Calculated properties

According to PBEsol, a neutral tellurium antisite on the mercury site (site 2 of 3) in orthorhombic Hg3Cd4Te7 in Imm2 (28-atom supercell, elemental reference states) has an energy of formation of 1.55 eV.
At the LDA level, tetragonal MnCsAs in P4/nmm shows a largest local magnetic moment (spin contribution) of 3.153 μB.
According to LDA, hexagonal barium nickelate (BaNiO3) in P63mc has a theoretical maximum bandgap in the neighbourhood of the Fermi energy of 0.935 eV and a theoretical HOMO-LUMO energy gap ΔE_HL of 0.935 eV.
According to HISS, zinc-blende ZnPo (1 1 0) (film thickness 20.0 Å) has an ionization potential of 5.33 eV.
At the LDA level, a (0 0 1) slab of orthorhombic chromium antimony trisulfide (CrSbS3) in Pnma (film thickness 18.8 Å) (remark: doubtful: it includes the strain energy of another functional's geometry) shows a surface energy γ of 0.30 J/m².
According to PBEsol, Ca substituting for Zn (site 2 of 2) in 4H-ZnS in P63mc (1 in 16) has a substitutional energy of -1.42 eV.
At the PBEsol level, the (100) surface of Ti8Si in I4/mmm (8.6 Å film) shows a density of states N(E) averaged over approximately E_F ± 0.2 eV of 1.323 states/eV per atom.
At the r2SCAN level, a neutral iodine vacancy in cubic ordered CuI0.75Cl0.25 in P-43m (32-atom supercell, elemental reference states) shows an energy of formation of 2.79 eV.
According to PBEsol+DMFT, a neutral barium interstitial in orthorhombic NiBa4SbO8 in Cmmm (28-atom simulation cell) has a largest paramagnetic-state d-shell local moment at long times of 1.862 μB and a highest instantaneous on-site magnetic moment of the d electrons of 1.902 μB.
According to HSE12, tetragonal PbCa4Te5 (1 0 0) in I4/mmm (film thickness 9.0 Å) has an EA of 3.01 eV.
According to HSE06, orthorhombic PdHfSb (0 1 0) in Pnma (film thickness 6.5 Å) has a vacuum work function of 4.18 eV.
At the PBEsol level, rhombohedral InRh2Ca in R-3m shows a density of states N(E) averaged over approximately E_F ± 0.4 eV of 0.865 states/eV per atom.